Simulation summary

Zr2Ba3Te7 (I4/mmm)
functional: DFT-PBEsol
density of states within about 0.4 eV of the Fermi level: 0.211 states/eV per atom

ReMo2NbS8 (P3m1), -3% biaxial strain in the (0001) plane
functional: DFT (LDA)
density of states within about 0.4 eV of the Fermi level: 0.396 states/eV per atom

rutile vanadium dioxide (P42/mnm), spins alternating (110) planes
functional: DFT (r2SCAN)
density of states within about 0.4 eV of the Fermi level: 0.551 states/eV per atom
largest spin moment on one atom: 1.020 μB

NiCo3Si8 (Pmmm)
functional: DFT (r2SCAN)
density of states within about 0.4 eV of the Fermi level: 0.255 states/eV per atom

AlGa2N2As (P3m1), on the lattice of Ga2AlN2P
functional: r2SCAN+D3(BJ)
density of states within about 0.4 eV of the Fermi level: 0.088 states/eV per atom

Ti8CN7 (Cmmm)
functional: DFT-PBEsol
density of states within about 0.4 eV of the Fermi level: 0.388 states/eV per atom

NbV2TiSi8 (Pmm2), +2% biaxial strain in the (001) plane, other dimensions held
functional: DFT (r2SCAN)
density of states within about 0.4 eV of the Fermi level: 0.492 states/eV per atom
mean in-plane stress, positive in tension: 7.694 GPa

ordered NiSi0.25Ge0.75 (Pmn21), +3% uniaxial strain along [001]
functional: DFT (LDA)
density of states within about 0.4 eV of the Fermi level: 0.316 states/eV per atom
uniaxial stress, positive in tension: 3.825 GPa

Mo3Ti2NbN6 (P3m1), at 7.5 GPa
functional: DFT-PBE
density of states within about 0.4 eV of the Fermi level: 0.517 states/eV per atom

Cr2WNbN2 (P4/nmm), -1.5% biaxial strain in the (100) plane
functional: DFT-PBEsol
density of states within about 0.4 eV of the Fermi level: 0.427 states/eV per atom
energy relative to the unstrained cell: 8.644 meV/atom
mean in-plane stress, positive in tension: -8.825 GPa

MnFePtNi9 (Amm2), +4.5% uniaxial strain along [100], other dimensions held
functional: DFT-PBEsol
density of states within about 0.4 eV of the Fermi level: 1.152 states/eV per atom
spin polarisation near the Fermi level: -45.26 %
largest spin moment on one atom: 3.252 μB
energy relative to the unstrained cell: 18.25 meV/atom

Mo3NbTe8 (P-6m2)
functional: DFT (LDA)
remark: doubtful
density of states within about 0.4 eV of the Fermi level: 0.279 states/eV per atom

NiCoFe2 (P4/mmm)
functional: DFT (r2SCAN)
density of states within about 0.4 eV of the Fermi level: 0.751 states/eV per atom
spin polarisation near the Fermi level: -63.62 %
largest spin moment on one atom: 2.867 μB

TaSi2CGe2 (P3m1), -4.5% biaxial strain in the (0001) plane
functional: rSCAN
density of states within about 0.4 eV of the Fermi level: 0.365 states/eV per atom

Y2Ni8GaAl (Cmmm)
functional: DFT-PBEsol
density of states within about 0.4 eV of the Fermi level: 0.666 states/eV per atom

ReSeTe (Pm)
functional: PBE+D3(BJ)
density of states within about 0.4 eV of the Fermi level: 0.445 states/eV per atom

Nb3CN2 (C2/m), +2.4% uniaxial strain along [001]
functional: DFT (r2SCAN)
density of states within about 0.4 eV of the Fermi level: 0.368 states/eV per atom
energy relative to the unstrained cell: 7.277 meV/atom
uniaxial stress, positive in tension: 8.611 GPa

NiSr2TeO6 (P4/mcc)
functional: DFT (r2SCAN)
remark: not the ground state
density of states within about 0.4 eV of the Fermi level: 0.127 states/eV per atom
spin polarisation near the Fermi level: -37.93 %
largest spin moment on one atom: 1.591 μB

boron carbide (B13C2), +1.5% biaxial strain in the (10-10) plane, other dimensions held
functional: DFT-PBEsol
density of states within about 0.4 eV of the Fermi level: 0.209 states/eV per atom

VWHf2O8 (Cmmm)
functional: optB88-vdW
density of states within about 0.4 eV of the Fermi level: 0.479 states/eV per atom
spin polarisation near the Fermi level: 51.53 %
largest spin moment on one atom: 2.232 μB

ordered W0.25Mo0.75Te2 (Pm)
functional: DFT (r2SCAN)
density of states within about 0.4 eV of the Fermi level: 0.304 states/eV per atom

Sn4Ge9C3 (P3m1)
functional: DFT-PBEsol
density of states within about 0.4 eV of the Fermi level: 0.173 states/eV per atom

ReTiS3Se (P3m1), -2% biaxial strain in the (0001) plane
functional: PBE+D3(BJ)
remark: doubtful
density of states within about 0.4 eV of the Fermi level: 0.600 states/eV per atom
spin polarisation near the Fermi level: 5.58 %

HfVS4 (P-3m1), -1% biaxial strain in the (0001) plane
functional: DFT-PBE
density of states within about 0.4 eV of the Fermi level: 0.373 states/eV per atom
spin polarisation near the Fermi level: 69.59 %
largest spin moment on one atom: 1.334 μB

Bi2Mn3Zr3 (R32), no spin
functional: AM05
density of states within about 0.4 eV of the Fermi level: 1.182 states/eV per atom

ordered ReS1.5Se0.5 (Pm), on the lattice of W2S3Se
functional: DFT-PBE
density of states within about 0.4 eV of the Fermi level: 0.395 states/eV per atom

PtW2VS8 (P3m1), at 1 GPa
functional: SCAN
density of states within about 0.4 eV of the Fermi level: 0.279 states/eV per atom
spin polarisation near the Fermi level: -21.32 %
largest spin moment on one atom: 0.734 μB

Rh2CuP2I2 (F-43m)
functional: DFT-PBEsol
remark: doubtful
density of states within about 0.4 eV of the Fermi level: 0.550 states/eV per atom

CoIr7Ti4 (C2/m)
functional: DFT-PBEsol
density of states within about 0.4 eV of the Fermi level: 1.234 states/eV per atom

Pd5NiTe6 (P-3m1), -2.25% uniaxial strain along [0001]
functional: WC
density of states within about 0.4 eV of the Fermi level: 0.586 states/eV per atom

Ge3Si2C7 (Cm), +2.4% biaxial strain in the (100) plane, other dimensions held
functional: DFT (r2SCAN)
density of states within about 0.4 eV of the Fermi level: 0.168 states/eV per atom

ordered W0.5Mo0.5N (Pnnm)
functional: DFT-PBEsol
remark: doubtful: the cells may differ in a second way, such as a distortion that only some of them made, so their differences needn't come from the stated change
density of states within about 0.4 eV of the Fermi level: 0.430 states/eV per atom